DFT results

crystal  case  method  remark  result
sublimation 1/2 Mn2(C8H19N2)2(NEt2)2(s) → MnC12H29N3(g) (C8H19N2 has SMILES CC[N-]C(C)(C)CN(C)C)  molecular crystal, space group P-1, 2 formula units per primitive cell  r²SCAN-D4//rev-vdW-DF2  the same calculation in rev-vdW-DF2 missed its lab check on differences between like compounds; the crystal's bond lengths may be wrong, to judge by measurements  sublimation energy at 0 K without ZPE 149.5 kJ mol⁻¹; subl. enthalpy (298 K, ΔE<sub>static</sub> − 2RT approximation) 144.5 kJ mol⁻¹
solid Nb(NEt2)5  molecular crystal, space group P1, 3 formula units per primitive cell  r²SCAN-D4//rev-vdW-DF2  the same calculation in rev-vdW-DF2 missed its lab check on differences between like compounds  sublimation energy at 0 K without ZPE 120.9 kJ mol⁻¹; subl. enthalpy (298 K, ΔE<sub>static</sub> − 2RT approximation) 116.0 kJ mol⁻¹; D4 dispersion contribution to the static sublimation energy 86.0 kJ mol⁻¹
solid Cu(C7H10F6NO)2 (C7H10F6NO has SMILES CNC(C)CC([O-])(C(F)(F)F)C(F)(F)F)  molecular crystal, space group P2/c, 2 formula units per primitive cell  rev-vdW-DF2  this method missed its lab check on differences between like compounds; this functional's sublimation energies depend on the pseudopotentials  sublimation energy at 0 K without ZPE 123.4 kJ mol⁻¹; molar sublimation enthalpy Δ_subH_m(298 K) 117.6 kJ mol⁻¹; negative of the intermolecular contribution to the lattice energy (−U<sub>inter</sub>) 144.1 kJ mol⁻¹; molecular relaxation energy (gas-phase minimum minus isolated molecule at its crystal geometry) -20.7 kJ mol⁻¹
solid Ga(C8H14NO)Cl2 (C8H14NO has SMILES CC([O-])=CC(C)=NC(C)C)  molecular crystal, space group P21/c, 4 formula units per primitive cell  rev-vdW-DF2  this method missed its lab check on differences between like compounds; this functional's sublimation energies depend on the pseudopotentials  sublimation energy at 0 K without ZPE 117.8 kJ mol⁻¹; subl. enthalpy (298 K, ΔE<sub>static</sub> − 2RT approximation) 112.9 kJ mol⁻¹; negative of the intermolecular contribution to the lattice energy (−U<sub>inter</sub>) 122.9 kJ mol⁻¹; molecular relaxation energy (gas-phase minimum minus isolated molecule at its crystal geometry) -5.1 kJ mol⁻¹
crystalline Mg(C<sub>7</sub>H<sub>17</sub>N)(C<sub>5</sub>H<sub>5</sub>)<sub>2</sub> (C<sub>7</sub>H<sub>17</sub>N SMILES: CC(C)C(N)C(C)C)  molecular crystal, space group C2/c, 4 formula units per primitive cell  rev-vdW-DF2  this method missed its lab check on differences between like compounds; this functional's sublimation energies depend on the pseudopotentials  sublimation energy at 0 K without ZPE 133.0 kJ mol⁻¹; subl. enthalpy (298 K, ΔE<sub>static</sub> − 2RT approximation) 128.0 kJ mol⁻¹; negative of the intermolecular contribution to the lattice energy (−U<sub>inter</sub>) 141.6 kJ mol⁻¹; molecular relaxation energy (gas-phase minimum minus isolated molecule at its crystal geometry) -8.6 kJ mol⁻¹
solid Zr(C5H4tBu)2Cl2  molecular crystal, space group P21, 2 formula units per primitive cell, hypothetical packing copied from the Ti analogue  r²SCAN-D4//rev-vdW-DF2  the same calculation in rev-vdW-DF2 missed its lab check on differences between like compounds  sublimation energy at 0 K without ZPE 120.8 kJ mol⁻¹; subl. enthalpy (298 K, ΔE<sub>static</sub> − 2RT approximation) 115.9 kJ mol⁻¹; D4 dispersion contribution to the static sublimation energy 73.9 kJ mol⁻¹
solid Ga(C14H28NSi3)(Et)2 (C14H28NSi3 has SMILES C[Si](C)(C)[C-]([Si](C)(C)C)[Si](C)(C)c1ccccn1)  molecular crystal, space group P-1, 2 formula units per primitive cell, hypothetical packing copied from the Al analogue  r²SCAN-D4//rev-vdW-DF2  the same calculation in rev-vdW-DF2 missed its lab check on differences between like compounds  sublimation energy at 0 K without ZPE 122.8 kJ mol⁻¹; subl. enthalpy (298 K, ΔE<sub>static</sub> − 2RT approximation) 117.8 kJ mol⁻¹; D4 dispersion contribution to the static sublimation energy 84.8 kJ mol⁻¹
solid W(C5H4tBu)2O  molecular crystal, space group C2/c, 2 formula units per primitive cell, hypothetical packing copied from the Mo analogue  r²SCAN+rVV10//rev-vdW-DF2  the same calculation in rev-vdW-DF2 missed its lab check on differences between like compounds  sublimation energy at 0 K without ZPE 131.6 kJ mol⁻¹; subl. enthalpy (298 K, ΔE<sub>static</sub> − 2RT approximation) 126.6 kJ mol⁻¹
sublimation Al2(C2H7N2)2(Me)4(s) → Al2(C2H7N2)2(Me)4(g) (C2H7N2 has SMILES CN(C)[NH-])  molecular crystal, space group P-1, 1 formula unit per primitive cell, hypothetical packing copied from the Ga analogue  rev-vdW-DF2  this method missed its lab check on differences between like compounds; this functional's sublimation energies depend on the pseudopotentials  sublimation energy at 0 K without ZPE 105.3 kJ mol⁻¹; molar sublimation enthalpy Δ_subH_m(298 K) 99.6 kJ mol⁻¹; negative of the intermolecular contribution to the lattice energy (−U<sub>inter</sub>) 109.4 kJ mol⁻¹; molecular relaxation energy (gas-phase minimum minus isolated molecule at its crystal geometry) -4.1 kJ mol⁻¹
AsF<sub>5</sub>(s)  molecular crystal, space group P63/mmc, 2 formula units per primitive cell  rev-vdW-DF2  this method missed its lab check on differences between like compounds; this functional's sublimation energies depend on the pseudopotentials  sublimation energy at 0 K without ZPE 34.7 kJ mol⁻¹; molar sublimation enthalpy Δ_subH_m(298 K) 29.7 kJ mol⁻¹; negative of the intermolecular contribution to the lattice energy (−U<sub>inter</sub>) 35.1 kJ mol⁻¹; molecular relaxation energy (gas-phase minimum minus isolated molecule at its crystal geometry) -0.5 kJ mol⁻¹
solid Ga(C2H6Se)Cl3 (C2H6Se has SMILES C[Se]C)  molecular crystal, space group Pbcm, 4 formula units per primitive cell  r²SCAN+rVV10//rev-vdW-DF2  the same calculation in rev-vdW-DF2 missed its lab check on differences between like compounds  sublimation energy at 0 K without ZPE 105.8 kJ mol⁻¹; molar sublimation enthalpy Δ_subH_m(298 K) 100.2 kJ mol⁻¹
solid Zr(C9H20N3)2Cl2 (C9H20N3 has SMILES CCN=C([N-]C(C)(C)C)N(C)C)  molecular crystal, space group P21/c, 4 formula units per primitive cell, an ordered model of a disordered crystal  r²SCAN+rVV10//rev-vdW-DF2  the same calculation in rev-vdW-DF2 missed its lab check on differences between like compounds  sublimation energy at 0 K without ZPE 168.8 kJ mol⁻¹; subl. enthalpy (298 K, ΔE<sub>static</sub> − 2RT approximation) 163.8 kJ mol⁻¹
sublimation 1/2 Nb2(C6H7P)4Cl8(s) → NbC12Cl4H14P2(g) (C6H7P has SMILES Pc1ccccc1)  molecular crystal, space group Pbca, 4 formula units per primitive cell  r²SCAN+rVV10//rev-vdW-DF2  the same calculation in rev-vdW-DF2 missed its lab check on differences between like compounds  sublimation energy at 0 K without ZPE 195.6 kJ mol⁻¹; subl. enthalpy (298 K, ΔE<sub>static</sub> − 2RT approximation) 190.6 kJ mol⁻¹
solid Al(C4H11N)(Me)Cl2 (C4H11N has SMILES CC(C)(C)N)  molecular crystal, space group P212121, 4 formula units per primitive cell  r²SCAN-D4//rev-vdW-DF2  the same calculation in rev-vdW-DF2 missed its lab check on differences between like compounds  sublimation energy at 0 K without ZPE 105.7 kJ mol⁻¹; molar sublimation enthalpy Δ_subH_m(298 K) 100.7 kJ mol⁻¹; D4 dispersion contribution to the static sublimation energy 43.5 kJ mol⁻¹
solid Zr(C5H5)2(CH3Se)2 (CH3Se has SMILES C[Se-])  molecular crystal, space group P41212, 4 formula units per primitive cell, hypothetical packing copied from the Hf analogue  rev-vdW-DF2  this method missed its lab check on differences between like compounds; this functional's sublimation energies depend on the pseudopotentials  sublimation energy at 0 K without ZPE 126.7 kJ mol⁻¹; subl. enthalpy (298 K, ΔE<sub>static</sub> − 2RT approximation) 121.7 kJ mol⁻¹; negative of the intermolecular contribution to the lattice energy (−U<sub>inter</sub>) 130.1 kJ mol⁻¹; molecular relaxation energy (gas-phase minimum minus isolated molecule at its crystal geometry) -3.4 kJ mol⁻¹
solid Ga(C3H9OP)Cl3 (C3H9OP has SMILES CP(C)(C)=O)  molecular crystal, space group Cc, 2 formula units per primitive cell  rev-vdW-DF2  this method missed its lab check on differences between like compounds; this functional's sublimation energies depend on the pseudopotentials  sublimation energy at 0 K without ZPE 123.1 kJ mol⁻¹; molar sublimation enthalpy Δ_subH_m(298 K) 119.0 kJ mol⁻¹; negative of the intermolecular contribution to the lattice energy (−U<sub>inter</sub>) 147.1 kJ mol⁻¹; molecular relaxation energy (gas-phase minimum minus isolated molecule at its crystal geometry) -24.0 kJ mol⁻¹
solid Mo(C11H19N2)2(NtBu)O (C11H19N2 has SMILES CC(C)(C)c1cc(C(C)(C)C)[n-]n1)  molecular crystal, space group P-1, 2 formula units per primitive cell  r²SCAN-D4//rev-vdW-DF2  the same calculation in rev-vdW-DF2 missed its lab check on differences between like compounds  sublimation energy at 0 K without ZPE 138.7 kJ mol⁻¹; subl. enthalpy (298 K, ΔE<sub>static</sub> − 2RT approximation) 133.7 kJ mol⁻¹; D4 dispersion contribution to the static sublimation energy 104.0 kJ mol⁻¹
solid Ga(C3H9As)I3 (C3H9As has SMILES C[As](C)C)  molecular crystal, space group P-1  r²SCAN+rVV10//rev-vdW-DF2  the same calculation in rev-vdW-DF2 missed its lab check on differences between like compounds  sublimation energy at 0 K without ZPE 110.4 kJ mol⁻¹; molar sublimation enthalpy Δ_subH_m(298 K) 106.0 kJ mol⁻¹
solid Ru(C5Me5)(C10H11) (C10H11 has SMILES [CH2-]C(C)=Cc1ccccc1)  molecular crystal, space group P21/c, 4 formula units per primitive cell  r²SCAN+rVV10//rev-vdW-DF2  the same calculation in rev-vdW-DF2 missed its lab check on differences between like compounds  sublimation energy at 0 K without ZPE 125.4 kJ mol⁻¹; subl. enthalpy (298 K, ΔE<sub>static</sub> − 2RT approximation) 120.5 kJ mol⁻¹
solid Ti(C11H20N3)(iPr-guan)(NMe2)2 (C11H20N3 has SMILES CC(C)(C)n1ccn(C(C)(C)C)c1=[N-])  molecular crystal, space group P212121, 4 formula units per primitive cell  rev-vdW-DF2  this method missed its lab check on differences between like compounds; this functional's sublimation energies depend on the pseudopotentials  sublimation energy at 0 K without ZPE 148.4 kJ mol⁻¹; subl. enthalpy (298 K, ΔE<sub>static</sub> − 2RT approximation) 143.4 kJ mol⁻¹; negative of the intermolecular contribution to the lattice energy (−U<sub>inter</sub>) 156.0 kJ mol⁻¹; molecular relaxation energy (gas-phase minimum minus isolated molecule at its crystal geometry) -7.6 kJ mol⁻¹
solid Cd(C11H22N2PSSe)2 (C11H22N2PSSe has SMILES CC(C)P(=S)(N=C([Se-])N1CCCC1)C(C)C)  molecular crystal, space group P-1, 2 formula units per primitive cell, an ordered model of a disordered crystal  r²SCAN+rVV10//rev-vdW-DF2  the same calculation in rev-vdW-DF2 missed its lab check on differences between like compounds  sublimation energy at 0 K without ZPE 235.1 kJ mol⁻¹; subl. enthalpy (298 K, ΔE<sub>static</sub> − 2RT approximation) 230.1 kJ mol⁻¹
crystalline Al(C<sub>6</sub>H<sub>15</sub>N)Br<sub>3</sub> (C<sub>6</sub>H<sub>15</sub>N SMILES: CCN(CC)CC)  molecular crystal, space group Pna21, 4 formula units per primitive cell, an ordered model of a disordered crystal  rev-vdW-DF2  this method missed its lab check on differences between like compounds; this functional's sublimation energies depend on the pseudopotentials  sublimation energy at 0 K without ZPE 118.3 kJ mol⁻¹; subl. enthalpy (298 K, ΔE<sub>static</sub> − 2RT approximation) 113.3 kJ mol⁻¹; negative of the intermolecular contribution to the lattice energy (−U<sub>inter</sub>) 121.7 kJ mol⁻¹; molecular relaxation energy (gas-phase minimum minus isolated molecule at its crystal geometry) -3.4 kJ mol⁻¹
the sublimation 1/2 Cu2(C10H17N2)2(s) → CuC10H17N2(g) (C10H17N2 has SMILES CC1(C)CC2CC(C)(C)[N-]C2=N1)  molecular crystal, space group Pbca, 4 formula units per primitive cell  r²SCAN+rVV10//rev-vdW-DF2  the same calculation in rev-vdW-DF2 missed its lab check on differences between like compounds  sublimation energy at 0 K without ZPE 374.2 kJ mol⁻¹; molar sublimation enthalpy Δ_subH_m(298 K) 367.7 kJ mol⁻¹
sublimation Rh2(C5HF6N2)4(MeCN)2(s) → Rh2(C5HF6N2)4(MeCN)2(g) (C5HF6N2 has SMILES FC(F)(F)c1cc(C(F)(F)F)[n-]n1)  molecular crystal, space group P-1, 1 formula unit per primitive cell  PBE0-D4//rev-vdW-DF2  the same calculation in rev-vdW-DF2 missed its lab check on differences between like compounds  sublimation energy at 0 K without ZPE 143.7 kJ mol⁻¹; subl. enthalpy (298 K, ΔE<sub>static</sub> − 2RT approximation) 138.8 kJ mol⁻¹; D4 dispersion contribution to the static sublimation energy 159.6 kJ mol⁻¹